## TaV5W4 (P4/mmm)
r²SCAN results
CIE 1976 lightness: 79
color coordinate a*: 0.00
CIELAB b*: 0.00
chroma C*: 0.00

## Ba2RhAgIn6 (P-3m1)
r²SCAN results
wavelength at the reflectance minimum: 550 nm
reflectance R(λ_dip): 47 %

## ZrTiSbAs (P-3m1)
r²SCAN results
Sb 5p orbital occupancy per atom: 3.7
mean energy of the filled antimony 5p states measured from the Fermi level: -3.04 eV
As 4s orbital occupancy per atom: 1.5
mean energy of the filled arsenic 4s states measured from the Fermi level: -11.96 eV
As 4p orbital occupancy per atom: 3.8
mean energy of the filled arsenic 4p states measured from the Fermi level: -4.00 eV

## Tb2FeSi2 (C2/m)
r²SCAN results
ε2^inter(3 eV): 12
ε2^inter(5 eV): 9.5